DFT results

| Crystal | Space group | Case | Functional | Remark | ⁹¹Zr dipolar hyperfine term T (A∥ = a_iso + 2T) [MHz] |
|---|---|---|---|---|---|
| monoclinic zirconia | P21/c, monoclinic | N-for-O substitution, charge +2, spin 1/2, on the O site with 3 Zr at a mean 2.09 Å, about C1 symmetry, nucleus: Zr with 6 O at 2.06 to 2.27 Å and 1 N at 2.26 Å, 2.26 Å from the atom with the most spin | DD-PBE0 on HSE06 geometries | the isotropic part lacks core polarization | 0.66 |
| HfZrO4 | Pc | La on Hf's site, polar orthorhombic phase, Hf and Zr in alternate (001) planes, charge +2, spin 3/2, about C1 symmetry, nucleus: Zr with 7 O at 2.03 to 2.28 Å, 7.65 Å from the atom with the most spin | PBEsol on HSE06 geometries | a lower, rearranged state exists; the defect's images may have set the spin's place; the isotropic part lacks core polarization | -1.94 |